At the DFT-PBEsol level, TaCo2K3N4 (space group P-1, no. 2) shows a magnetization M of 0.00 Bohr magnetons per atom.